Computed values

Task: estimate the optB88-vdW//rev-vdW-DF2 result for *MoOCl4 + *B → *MoOCl3 + *BCl on Mo(321) (remark: the same calculation in rev-vdW-DF2 missed its lab check; a much lower path may exist; only an estimate, as no saddle converged; further bonds break past the saddle).
Answer: ΔE‡ from the separately adsorbed reactants 1.66 eV

Task: estimate the HSE06-D3(BJ)//r2SCAN+rVV10 result for the etch step (*O)2SiF2 + MeOH(g) → (*O)SiF2(OCH3) + *OH (MeOH breaking the Si-O back bond; once the site has reacted with 1 HF) on a-SiO2 (4.1 OH/nm²) (reacting Si: initial d(Si-F) = 1.57, 1.58 Å, d(Si-O) = 1.59, 1.61 Å, 1.61 Å bond broken, 1.45 nm² supercell) (remark: r2SCAN+rVV10 missed its lab check on barriers; a higher saddle may lie on the way; one patch of a glass that a learned potential made; one site of one small amorphous model; the surface is metastable, as it has a lower form).
Answer: activation barrier relative to the adsorbed reactants 1.60 eV, relative TS energy (separated reactants = 0) 0.77 eV and E_a (reverse) 1.10 eV

Q: What does r2SCAN+rVV10 give for isolated Re atom on a suspended pristine 1H-MoTe2 monolayer (remark: not checked against measurements)?
A: The through-plane migration barrier across the sheet from the deepest site is 3.62 eV.

Task: estimate the HSE06 + Boltzmann transport with a constant mean free path result for ReSi [P213] (r2SCAN structure) (remark: not checked against measurements).
Answer: transverse orbital magnetoresistance Δρ/ρ at Bλ = 100 T nm (averaged over three axes) 0.40 %, transverse orbital magnetoresistance Δρ/ρ at Bλ = 1000 T nm (averaged over three axes) 23 %, orbital LMR at B × MFP = 100 T nm (mean of three axes) 0.14 % and orbital LMR at B × MFP = 1000 T nm (mean of three axes) 7.3 %